Relaxed structures from a DFT study of C on Si's site near the interface of nitrided SiO2 on the polar faces of 4H-SiC

They can include metastable forms and reference structures, such as a clean host or a free molecule. Learned potentials proposed many of the starting structures, and made any amorphous part.

A periodic cell (C84H3N13O62Si121, charge +4), relaxed in r2SCAN:
283
Lattice="11.0972 0 0 -0.4268 11.089 0 -0.4669 -0.38 26.8402" pbc="T T T"
C 7.977 0.689 0.501
C 3.266 7.24 0.639
C 0.228 7.904 0.634
C 2.021 2.05 0.701
C 6.32 6.497 0.727
C 10.116 2.923 0.771
C 1.206 5.033 0.85
N 5 1.367 0.908
N 7.086 3.597 0.95
N 8.382 8.774 0.88
N 5.399 9.561 0.852
N 2.451 10.249 0.931
N 10.539 10.959 0.886
N 4.182 4.263 0.963
N 9.238 5.814 0.997
Si 7.102 10.007 1.22
Si 1.573 0.327 1.339
Si 9.714 1.129 1.275
Si 6.675 1.89 1.32
Si 3.747 2.57 1.345
Si 5.029 7.868 1.272
Si 1.999 8.578 1.319
Si 10.045 9.293 1.276
Si 4.139 10.761 1.346
Si 0.752 3.309 1.405
Si 8.768 4.118 1.407
Si 5.828 4.753 1.419
Si 2.931 5.473 1.417
Si -0.166 6.215 1.449
Si 8.052 7.069 1.393
C 1.576 0.365 3.236
C 9.68 1.117 3.19
C 6.708 1.843 3.221
C 3.708 2.576 3.247
C 4.982 7.758 3.176
C 1.997 8.477 3.201
C 10.13 9.217 3.193
C 7.125 10.015 3.163
C 4.14 10.724 3.237
C 0.738 3.318 3.277
C 8.825 4.074 3.28
C 5.849 4.813 3.287
C 2.875 5.546 3.283
C -0.125 6.272 3.3
C 7.968 7.043 3.267
Si 6.697 8.292 3.847
Si 8.829 10.482 3.824
Si 6.273 0.135 3.862
Si 3.282 0.862 3.882
Si 0.291 1.595 3.868
Si 8.399 2.343 3.871
Si 5.419 3.075 3.884
Si 2.445 3.811 3.9
Si 10.539 4.544 3.907
Si 7.549 5.311 3.907
Si 4.575 6.046 3.891
Si 1.585 6.768 3.893
Si 9.686 7.521 3.892
Si 3.709 9.007 3.858
Si 0.718 9.738 3.861
C 8.834 10.464 5.736
C 6.274 0.125 5.768
C 3.287 0.86 5.778
C 0.297 1.592 5.764
C 8.41 2.337 5.768
C 5.43 3.079 5.777
C 2.444 3.82 5.786
C 10.545 4.555 5.789
C 7.554 5.31 5.79
C 4.577 6.05 5.78
C 1.584 6.778 5.785
C 9.682 7.522 5.78
C 6.689 8.27 5.757
C 3.707 8.992 5.761
C 0.725 9.72 5.76
Si 1.581 0.358 6.388
Si 9.689 1.096 6.38
Si 6.707 1.845 6.405
Si 3.727 2.586 6.402
Si 0.735 3.32 6.396
Si 8.833 4.068 6.396
Si 5.851 4.808 6.41
Si 2.875 5.547 6.404
Si -0.129 6.286 6.4
Si 7.975 7.031 6.407
Si 4.992 7.767 6.408
Si 2.007 8.496 6.414
Si 10.115 9.241 6.399
Si 7.126 9.983 6.393
Si 4.141 10.716 6.404
C 1.58 0.355 8.273
C 9.685 1.094 8.265
C 6.703 1.854 8.299
C 3.729 2.596 8.285
C 0.731 3.328 8.282
C 8.824 4.08 8.273
C 5.845 4.813 8.302
C 2.874 5.554 8.286
C -0.138 6.301 8.28
C 7.976 7.037 8.303
C 4.988 7.77 8.302
C 2.001 8.503 8.314
C 10.115 9.252 8.296
C 7.123 9.987 8.292
C 4.136 10.719 8.303
Si -0.118 -0.117 8.934
Si 7.986 0.617 8.933
Si 4.999 1.355 8.938
Si 2.034 2.068 8.887
Si 10.093 2.825 8.864
Si 7.132 3.582 8.935
Si 4.146 4.317 8.947
Si 1.166 5.085 8.889
Si 9.267 5.793 8.933
Si 6.272 6.535 8.942
Si 8.411 8.761 8.938
Si 5.42 9.483 8.945
Si 3.288 7.268 8.956
Si 0.29 8.01 8.951
Si 2.431 10.224 8.953
C 10.076 2.832 10.717
C -0.117 -0.098 10.84
C 7.981 0.63 10.832
C 4.987 1.366 10.832
C 2.04 2.064 10.75
C 7.133 3.595 10.83
C 1.159 5.108 10.752
C 9.265 5.799 10.835
C 6.269 6.544 10.837
C 8.407 8.78 10.832
C 5.408 9.483 10.846
C 4.142 4.328 10.854
C 3.274 7.269 10.861
C 0.269 8.016 10.859
C 2.417 10.229 10.862
Si 0.717 3.343 11.161
Si 1.577 0.398 11.519
Si 9.696 1.148 11.458
Si 6.689 1.879 11.459
Si 3.693 2.606 11.477
Si 8.855 4.069 11.456
Si 5.854 4.827 11.494
Si 2.834 5.544 11.507
Si -0.133 6.28 11.507
Si 7.979 7.052 11.45
Si 4.974 7.755 11.508
Si 1.97 8.5 11.499
Si 10.104 9.286 11.494
Si 7.108 10.003 11.475
Si 4.129 10.733 11.476
C 0.735 3.32 12.885
C 6.682 1.882 13.323
C 7.994 7.06 13.308
C 9.719 1.169 13.356
C 3.685 2.612 13.374
C 8.903 4.044 13.368
C 5.905 4.831 13.398
C 2.825 5.502 13.44
C 4.966 7.723 13.421
C 1.963 8.485 13.373
C 10.103 9.317 13.396
C 7.104 10.008 13.359
C 4.134 10.716 13.359
C 1.587 0.415 13.493
C -0.128 6.249 13.453
Si 0.348 1.843 13.928
Si 2.202 3.743 13.921
Si -0.377 4.389 13.939
Si 7.661 5.338 13.948
Si 3.673 8.992 13.947
Si 6.246 0.166 13.984
Si 3.323 0.893 14.032
Si 8.396 2.365 13.968
Si 5.413 3.135 14.017
Si 9.665 7.593 13.985
Si 6.691 8.265 14.001
Si 8.788 10.56 13.99
Si 4.55 5.971 14.086
Si 1.561 6.746 14.116
Si 0.705 9.749 14.095
C 0.729 3.3 15.216
O 7.964 5.455 15.549
H 6.699 8.254 15.479
O 3.625 0.975 15.648
O 8.375 2.2 15.605
O 3.477 8.97 15.56
O 8.53 10.757 15.621
N 6.289 0.419 15.721
O 4.574 5.694 15.714
N 9.488 7.791 15.685
N 5.363 3.107 15.761
N 0.722 9.445 15.827
N 1.645 6.821 15.874
Si 7.902 0.771 16.254
Si 5.04 1.474 16.324
H 0.711 3.276 16.304
Si 2.13 8.468 16.322
Si 8.998 6.32 16.456
O 10.386 5.46 16.672
Si -0.639 8.794 16.719
Si 5.032 4.504 16.756
Si 0.621 6.274 17.198
O 6.185 5.109 17.717
O 0.038 7.71 17.723
O 7.849 0.902 17.848
O 3.915 3.964 17.837
O 8.25 6.752 17.782
O 2.596 8.473 17.836
O 9.729 9.707 17.842
O 4.9 1.54 17.937
O 1.171 5.688 18.614
Si 6.924 6.272 18.567
O 5.965 7.575 18.709
O 0.365 0.626 18.793
Si 3.997 2.633 18.765
O 2.532 2.039 19.024
Si 10.069 10.486 19.215
Si 7.66 0.279 19.314
Si 2.502 8.881 19.384
O 6.128 10.209 19.374
O 2.164 10.461 19.425
Si 1.769 0.756 19.594
O 9.098 -0.13 19.832
Si 5.557 8.715 19.771
O 7.491 5.742 19.967
Si 0.694 6.429 20.028
O 3.977 8.754 20.005
O 10.164 6.414 20.13
O 1.469 7.871 20.112
O 4.672 2.866 20.222
O 7.289 1.588 20.322
O -0.345 9.804 20.55
O 9.237 3.958 20.813
Si 8.917 5.517 20.753
O 1.436 0.868 21.192
O 6.182 8.281 21.192
O 1.21 5.642 21.355
C 7.536 2.089 21.481
Si 5.088 2.508 21.717
Si 0.213 10.679 21.816
O 6.713 2.994 21.907
O 5.282 0.945 22.091
O 7.566 10.26 22.093
O 8.6 6.161 22.219
O 8.438 1.676 22.285
Si 6.546 9.076 22.526
O 10.485 0.096 22.703
O 4.132 3.144 22.811
O 1.2 9.887 22.828
Si 8.922 0.176 22.91
Si 1.324 5.732 22.947
O 5.275 9.746 23.258
O 2.382 6.868 23.416
Si 5.217 0.163 23.521
O 1.883 4.324 23.489
Si 7.745 6.559 23.491
O 7.273 8.096 23.537
O 6.419 5.623 23.675
O -0.044 6.085 23.732
O 3.681 0.161 23.928
Si 3.217 3.642 24.048
Si 1.981 10.309 24.184
O 8.572 -0.025 24.482
O 6.122 0.865 24.698
O 4.592 7.288 24.72
Si 2.994 7.492 24.75
O 4.19 4.67 24.838
Si 5.309 5.829 24.817
O 8.662 6.511 24.816
O 2.507 8.995 24.952
O 2.663 2.495 25.05
Si 10.148 6.01 25.052
O 1.469 0.092 25.162
O -0.048 2.145 25.186
O 8.281 2.333 25.285
Si 7.578 0.85 25.442
O 9.993 4.45 25.471
Si 1.424 1.634 25.658
Si 9.735 2.886 25.785
O 2.531 6.653 26.115
O -0.26 7.149 26.097
O 6.146 5.868 26.209
H 0.788 4.651 26.6

A periodic cell (C84H3N13O62Si121, charge -1, net moment 1 μB), relaxed in r2SCAN:
283
Lattice="11.0972 0 0 -0.4268 11.089 0 -0.4669 -0.38 26.8402" pbc="T T T"
C 8.005 0.706 0.513
C 2.045 2.069 0.712
C 3.301 7.291 0.696
C 0.222 7.95 0.684
C 10.145 2.942 0.794
C 6.358 6.526 0.761
N 5.016 1.385 0.921
C 1.23 5.061 0.868
N 8.385 8.793 0.885
N 5.413 9.57 0.857
N 2.462 10.252 0.936
N 10.556 10.974 0.893
N 7.103 3.612 0.963
N 4.204 4.29 0.977
N 9.262 5.828 1.006
Si 7.11 10.019 1.244
Si 9.737 1.144 1.3
Si 6.698 1.901 1.347
Si 5.038 7.86 1.279
Si 2.007 8.552 1.333
Si 10.059 9.291 1.295
Si 1.59 0.329 1.36
Si 3.771 2.592 1.368
Si 0.776 3.337 1.425
Si 8.789 4.134 1.433
Si 5.856 4.783 1.435
Si 2.955 5.521 1.432
Si 8.064 7.083 1.412
Si 4.154 10.764 1.367
Si -0.145 6.251 1.47
C 1.589 0.385 3.247
C 9.691 1.135 3.209
C 6.72 1.862 3.24
C 5.003 7.779 3.199
C 2.002 8.502 3.231
C 10.136 9.241 3.208
C 7.139 10.037 3.18
C 3.723 2.595 3.262
C 0.756 3.337 3.294
C 8.842 4.091 3.3
C 5.867 4.834 3.301
C 2.892 5.569 3.299
C -0.11 6.293 3.321
C 7.989 7.062 3.282
C 4.153 10.738 3.252
Si 8.85 10.489 3.843
Si 6.287 0.146 3.868
Si 3.297 0.872 3.888
Si 0.308 1.603 3.881
Si 8.417 2.357 3.878
Si 5.438 3.094 3.896
Si 2.465 3.833 3.914
Si 10.555 4.567 3.918
Si 7.569 5.332 3.918
Si 4.595 6.066 3.904
Si 1.599 6.792 3.902
Si 9.698 7.543 3.904
Si 6.713 8.303 3.857
Si 3.718 9.012 3.86
Si 0.731 9.745 3.87
C 6.287 0.14 5.78
C 3.3 0.876 5.788
C 0.31 1.61 5.778
C 8.424 2.352 5.782
C 5.443 3.095 5.79
C 2.458 3.837 5.8
C 10.56 4.571 5.803
C 7.568 5.326 5.804
C 4.591 6.066 5.795
C 1.598 6.793 5.799
C 9.699 7.54 5.795
C 6.705 8.286 5.77
C 3.721 9.006 5.774
C 0.737 9.739 5.773
C 8.847 10.483 5.755
Si 1.59 0.373 6.396
Si 9.7 1.112 6.391
Si 6.718 1.861 6.411
Si 3.737 2.602 6.41
Si 0.745 3.337 6.406
Si 8.843 4.085 6.403
Si 5.862 4.827 6.419
Si 2.885 5.566 6.414
Si -0.119 6.307 6.408
Si 7.988 7.053 6.415
Si 5.005 7.787 6.415
Si 2.016 8.516 6.418
Si 10.126 9.262 6.409
Si 7.139 10.001 6.402
Si 4.151 10.732 6.408
C 1.587 0.37 8.284
C 9.693 1.109 8.279
C 6.71 1.866 8.309
C 3.736 2.607 8.294
C 0.739 3.341 8.294
C 8.832 4.092 8.282
C 5.852 4.825 8.313
C 2.881 5.567 8.299
C -0.129 6.313 8.291
C 7.984 7.05 8.315
C 4.996 7.783 8.314
C 2.009 8.516 8.323
C 10.122 9.265 8.31
C 7.131 9.999 8.305
C 4.144 10.731 8.313
Si -0.114 -0.1 8.938
Si 7.989 0.633 8.937
Si 5.001 1.37 8.94
Si 2.037 2.084 8.891
Si 10.096 2.842 8.872
Si 7.134 3.597 8.937
Si 4.147 4.331 8.948
Si 1.166 5.099 8.894
Si 9.27 5.809 8.933
Si 6.274 6.552 8.945
Si 8.415 8.777 8.941
Si 5.424 9.501 8.949
Si 3.291 7.286 8.958
Si 0.294 8.027 8.953
Si 2.433 10.24 8.954
C 10.084 2.842 10.727
C 7.986 0.638 10.84
C 4.992 1.371 10.84
C 2.041 2.075 10.757
C 7.136 3.603 10.836
C 1.161 5.111 10.76
C 9.268 5.807 10.84
C 6.271 6.551 10.846
C 8.411 8.785 10.841
C -0.112 -0.09 10.851
C 4.144 4.333 10.862
C 3.277 7.277 10.869
C 0.276 8.026 10.867
C 5.412 9.491 10.856
C 2.422 10.234 10.871
Si 0.729 3.34 11.164
Si 9.705 1.151 11.449
Si 6.699 1.878 11.449
Si 8.863 4.069 11.447
Si 7.987 7.053 11.443
Si 1.59 0.401 11.511
Si 3.701 2.603 11.469
Si 5.862 4.827 11.482
Si 2.84 5.547 11.494
Si -0.124 6.283 11.494
Si 4.981 7.759 11.499
Si 1.981 8.502 11.494
Si 10.114 9.287 11.486
Si 7.118 10.006 11.465
Si 4.137 10.732 11.472
C 0.729 3.331 12.891
C 6.679 1.89 13.323
C 7.99 7.064 13.312
C 9.719 1.177 13.355
C 3.683 2.615 13.383
C 8.895 4.058 13.374
C 5.896 4.837 13.402
C 2.818 5.508 13.434
C 4.961 7.728 13.428
C 1.959 8.492 13.386
C 10.102 9.32 13.405
C 7.107 10.015 13.359
C 4.132 10.716 13.368
C 1.588 0.421 13.509
C -0.138 6.259 13.452
Si 0.353 1.841 13.92
Si 8.4 2.366 13.941
Si 2.211 3.742 13.905
Si -0.379 4.388 13.915
Si 7.651 5.337 13.934
Si 3.676 8.989 13.943
Si 6.25 0.165 13.958
Si 3.329 0.893 14.018
Si 5.415 3.133 13.998
Si 9.665 7.589 13.968
Si 6.691 8.268 13.983
Si 8.796 10.564 13.974
Si 4.542 5.967 14.063
Si 1.557 6.736 14.08
Si 0.707 9.75 14.086
C 0.734 3.306 15.212
H 6.703 8.258 15.465
O 8.376 2.207 15.587
O 7.919 5.466 15.556
O 3.474 8.944 15.571
O 8.537 10.758 15.618
N 6.293 0.415 15.705
O 3.631 0.976 15.651
O 4.532 5.683 15.71
N 9.479 7.782 15.686
N 5.369 3.111 15.765
N 0.718 9.426 15.841
N 1.613 6.793 15.863
Si 7.903 0.777 16.226
Si 5.054 1.471 16.303
H 0.72 3.282 16.302
Si 2.115 8.431 16.296
Si 8.968 6.321 16.444
Si 5.007 4.504 16.743
O 10.339 5.437 16.684
Si 10.454 8.772 16.718
Si 0.591 6.246 17.168
O 6.112 5.2 17.715
O -0.007 7.662 17.738
O 7.847 0.928 17.811
O 8.242 6.747 17.798
O 2.555 8.386 17.829
O 4.933 1.515 17.926
O 3.938 3.931 17.87
O 9.735 9.688 17.854
O 1.143 5.619 18.582
Si 6.88 6.341 18.556
O 6 7.697 18.731
O 0.328 0.652 18.783
Si 4.037 2.585 18.78
O 2.562 1.969 18.982
Si 10.016 10.517 19.207
Si 7.616 0.461 19.336
Si 2.421 8.803 19.367
O 2.055 10.379 19.391
O 6.056 10.368 19.402
Si 1.75 0.725 19.562
O 9.047 -0.083 19.786
Si 5.517 8.854 19.765
O 7.404 5.73 19.955
Si 0.642 6.281 20.017
O 3.92 8.752 19.967
O 10.114 5.927 20.12
O 1.362 7.778 20.08
O 7.361 1.823 20.211
O 4.67 2.782 20.25
O -0.407 9.846 20.559
Si 8.738 5.265 20.748
O 8.757 3.596 20.763
O 1.433 0.881 21.154
O 6.122 8.433 21.191
C 7.857 2.64 21.258
O 1.214 5.61 21.377
Si 5.276 2.549 21.729
O 6.754 3.282 21.811
Si 0.161 10.737 21.82
O 7.601 10.395 22.03
O 5.528 1.003 22.152
O 8.513 1.905 22.242
O 8.588 5.851 22.237
Si 6.652 9.18 22.502
O 10.457 0.216 22.679
Si 8.874 0.419 22.828
O 4.23 3.12 22.814
O 1.161 9.937 22.811
Si 1.354 5.728 22.979
O 7.491 8.093 23.302
O 1.958 4.313 23.446
O 2.39 6.884 23.425
O 5.451 9.803 23.384
Si 7.778 6.518 23.45
Si 5.316 0.217 23.561
O 6.394 5.704 23.658
O -0.026 6.056 23.742
O 3.732 0.162 23.77
Si 3.295 3.637 24.029
Si 2.021 10.353 24.132
O 8.515 0.104 24.394
O 4.604 7.334 24.688
O 6.086 0.94 24.81
O 4.221 4.7 24.818
Si 5.319 5.883 24.843
O 8.681 6.501 24.767
Si 3.002 7.511 24.78
O 2.549 9.04 24.881
O 2.709 2.512 25.037
O 1.546 0.147 25.123
Si 10.169 6.033 25.093
O -0.014 2.169 25.197
O 8.301 2.39 25.322
Si 7.589 0.908 25.479
O 10.017 4.463 25.474
Si 1.464 1.668 25.68
Si 9.768 2.907 25.826
O 2.536 6.705 26.112
O -0.275 7.15 26.106
O 6.167 5.9 26.205
H 0.813 4.688 26.618

A periodic cell (C84H3N13O62Si121, charge +1, net moment 1 μB), relaxed in r2SCAN:
283
Lattice="11.0972 0 0 -0.4268 11.089 0 -0.4669 -0.38 26.8402" pbc="T T T"
C 8.008 0.687 0.566
C 2.062 2.044 0.705
C 3.314 7.283 0.686
C 0.224 7.933 0.677
C 10.156 2.921 0.798
C 6.36 6.508 0.775
N 5.029 1.368 0.928
C 1.238 5.048 0.863
N 8.394 8.776 0.893
N 5.427 9.557 0.872
N 2.472 10.238 0.937
N 10.568 10.96 0.902
N 7.117 3.599 0.972
N 4.216 4.273 0.981
N 9.269 5.815 1.006
Si 9.75 1.122 1.316
Si 5.048 7.848 1.29
Si 2.014 8.541 1.321
Si 10.066 9.28 1.292
Si 7.125 10 1.262
Si 1.601 0.314 1.358
Si 6.705 1.891 1.351
Si 3.783 2.577 1.365
Si 0.791 3.318 1.418
Si 8.8 4.124 1.424
Si 5.864 4.766 1.444
Si 2.968 5.507 1.421
Si 8.07 7.068 1.412
Si 4.16 10.749 1.36
Si -0.139 6.239 1.463
C 9.702 1.127 3.221
C 6.726 1.852 3.247
C 5.009 7.769 3.205
C 2.007 8.491 3.225
C 10.142 9.233 3.211
C 7.145 10.022 3.193
C 1.596 0.373 3.251
C 3.73 2.586 3.264
C 0.765 3.327 3.29
C 8.849 4.082 3.297
C 5.873 4.822 3.31
C 2.899 5.561 3.293
C -0.103 6.282 3.317
C 7.997 7.052 3.286
C 4.158 10.728 3.252
Si 8.852 10.482 3.849
Si 6.291 0.137 3.88
Si 3.303 0.866 3.893
Si 0.317 1.601 3.885
Si 8.423 2.349 3.89
Si 5.442 3.085 3.903
Si 2.47 3.826 3.911
Si 10.564 4.556 3.919
Si 7.574 5.323 3.923
Si 4.598 6.059 3.907
Si 1.606 6.783 3.906
Si 9.706 7.535 3.907
Si 6.714 8.294 3.865
Si 3.723 9.004 3.864
Si 0.736 9.735 3.872
C 6.286 0.138 5.785
C 3.301 0.874 5.79
C 0.312 1.608 5.78
C 8.423 2.352 5.787
C 5.443 3.094 5.794
C 2.459 3.836 5.799
C 10.56 4.569 5.802
C 7.569 5.325 5.806
C 4.591 6.064 5.797
C 1.598 6.792 5.799
C 9.699 7.538 5.796
C 6.705 8.283 5.775
C 3.72 9.005 5.776
C 0.738 9.737 5.774
C 8.847 10.48 5.758
Si 1.593 0.371 6.4
Si 9.701 1.11 6.395
Si 6.718 1.86 6.418
Si 3.738 2.601 6.413
Si 0.748 3.336 6.409
Si 8.845 4.084 6.408
Si 5.863 4.825 6.423
Si 2.886 5.564 6.417
Si -0.116 6.304 6.411
Si 7.99 7.05 6.42
Si 5.004 7.785 6.42
Si 2.018 8.514 6.423
Si 10.129 9.258 6.412
Si 7.139 9.999 6.408
Si 4.152 10.73 6.414
C 1.588 0.373 8.284
C 9.694 1.113 8.277
C 6.71 1.871 8.31
C 3.736 2.612 8.294
C 0.74 3.345 8.293
C 8.832 4.098 8.283
C 5.852 4.831 8.314
C 2.881 5.572 8.299
C -0.129 6.317 8.291
C 7.984 7.054 8.315
C 4.995 7.787 8.315
C 2.009 8.52 8.325
C 10.123 9.269 8.309
C 7.131 10.003 8.305
C 4.143 10.735 8.315
Si -0.112 -0.098 8.94
Si 7.991 0.637 8.939
Si 5.001 1.374 8.944
Si 2.038 2.087 8.894
Si 10.098 2.846 8.872
Si 7.136 3.602 8.94
Si 1.168 5.104 8.896
Si 9.272 5.814 8.937
Si 6.276 6.556 8.95
Si 8.417 8.781 8.945
Si 4.148 4.336 8.952
Si 3.291 7.288 8.963
Si 0.296 8.03 8.957
Si 5.425 9.504 8.952
Si 2.434 10.243 8.96
C 10.083 2.853 10.723
C -0.111 -0.082 10.847
C 7.986 0.649 10.838
C 4.989 1.381 10.841
C 2.041 2.084 10.758
C 7.135 3.614 10.835
C 1.16 5.124 10.76
C 9.267 5.82 10.839
C 6.271 6.563 10.848
C 8.412 8.796 10.841
C 4.143 4.344 10.862
C 3.275 7.288 10.873
C 0.276 8.034 10.869
C 5.412 9.501 10.855
C 2.42 10.245 10.875
Si 0.727 3.352 11.163
Si 9.706 1.162 11.445
Si 6.694 1.891 11.448
Si 8.861 4.086 11.445
Si 7.985 7.067 11.448
Si 1.584 0.411 11.515
Si 3.699 2.618 11.472
Si 5.859 4.841 11.486
Si 2.838 5.559 11.499
Si -0.129 6.296 11.5
Si 4.98 7.771 11.505
Si 1.977 8.515 11.503
Si 10.114 9.299 11.489
Si 7.116 10.018 11.466
Si 4.135 10.743 11.475
C 0.726 3.35 12.889
C 9.719 1.194 13.344
C 6.676 1.907 13.318
C 7.988 7.082 13.315
C 3.681 2.633 13.383
C 8.892 4.08 13.365
C 5.893 4.856 13.4
C 2.814 5.526 13.438
C 4.957 7.747 13.43
C 1.954 8.509 13.392
C 10.103 9.336 13.402
C 7.104 10.032 13.357
C 4.128 10.732 13.368
C 1.582 0.437 13.511
C -0.143 6.277 13.457
Si 0.349 1.863 13.916
Si 8.4 2.389 13.922
Si 2.204 3.76 13.905
Si -0.383 4.407 13.916
Si 7.647 5.357 13.935
Si 6.248 0.182 13.955
Si 3.325 0.91 14.019
Si 5.414 3.154 13.999
Si 9.662 7.612 13.98
Si 6.688 8.287 13.987
Si 3.669 9.006 13.953
Si 8.797 10.58 13.96
Si 4.539 5.989 14.063
Si 1.551 6.755 14.093
Si 0.701 9.768 14.099
C 0.725 3.326 15.212
H 6.697 8.282 15.468
O 3.633 0.995 15.645
O 8.385 2.24 15.563
O 7.907 5.488 15.557
O 3.459 8.969 15.578
O 8.553 10.779 15.603
N 6.3 0.441 15.702
O 4.532 5.711 15.707
N 9.47 7.82 15.695
N 5.369 3.137 15.766
N 1.597 6.819 15.871
N 0.703 9.457 15.858
Si 7.92 0.806 16.184
Si 5.052 1.494 16.296
H 0.71 3.3 16.301
Si 2.104 8.456 16.313
Si 8.946 6.359 16.443
Si 4.984 4.529 16.742
O 10.312 5.473 16.702
Si 10.432 8.818 16.749
Si 0.57 6.28 17.176
O -0.018 7.699 17.75
O 7.911 0.982 17.766
O 3.883 3.95 17.834
O 6.065 5.229 17.754
O 8.186 6.802 17.775
O 2.562 8.388 17.841
O 4.898 1.544 17.915
O 9.71 9.714 17.908
Si 6.798 6.456 18.508
O 1.117 5.654 18.594
O 5.891 7.797 18.61
Si 3.931 2.589 18.721
O 0.188 0.72 18.87
O 2.455 1.98 18.895
Si 7.571 0.47 19.233
O 1.95 10.411 19.313
O 5.943 10.48 19.29
Si 9.933 10.538 19.286
Si 2.392 8.858 19.362
Si 1.658 0.757 19.554
Si 5.469 8.946 19.689
O 8.915 -0.113 19.837
O 7.329 5.962 19.967
Si 0.636 6.343 20.017
O 3.886 8.858 19.992
O 7.273 1.909 20.054
O 10.078 6.053 20.098
O 1.352 7.829 20.096
O 4.526 2.761 20.215
O 8.549 3.724 20.409
O -0.456 9.892 20.626
C 7.517 3.002 20.685
Si 8.685 5.454 20.669
O 6.249 8.554 21.021
O 1.445 0.893 21.165
O 1.162 5.633 21.371
O 6.621 3.441 21.495
Si 5.147 2.571 21.678
Si 0.23 10.727 21.877
O 5.57 1.095 22.124
O 8.558 5.688 22.238
O 8.001 10.037 22.263
Si 6.737 9.08 22.453
O 8.402 1.561 22.616
O 1.338 9.912 22.747
O 4.206 3.189 22.8
O 10.649 0.124 22.918
Si 1.327 5.732 22.976
Si 9.043 0.194 23.108
O 5.533 9.835 23.215
O 7.177 7.789 23.252
O 1.919 4.309 23.441
O 2.37 6.878 23.423
Si 5.417 0.228 23.506
Si 7.713 6.312 23.468
O 6.416 5.383 23.747
O -0.053 6.05 23.738
O 3.835 0.186 23.754
Si 3.245 3.631 24.036
Si 2.144 10.341 24.096
O 4.647 7.223 24.608
O 8.664 -0.169 24.685
O 8.663 6.458 24.744
Si 3.058 7.488 24.747
O 6.185 0.842 24.802
O 4.157 4.644 24.891
Si 5.313 5.765 24.862
O 2.702 9.041 24.852
O 2.698 2.474 25.012
O 1.632 0.092 25.105
Si 10.152 5.998 25.089
O 0.004 2.113 25.211
O 8.34 2.284 25.33
Si 7.656 0.792 25.52
O 10.013 4.42 25.467
Si 1.482 1.605 25.663
Si 9.782 2.856 25.812
O 2.571 6.723 26.103
O -0.293 7.117 26.108
O 6.154 5.857 26.228
H 0.816 4.674 26.613
